Simulation summary

We ran GGA-PBEsol on AgAl₃ in C2/c (fixed CuAl₃ cell) and found that its electron-phonon coupling parameter is 0.358 and its average distance an electron travels between collisions at room temperature is 14.58 nm.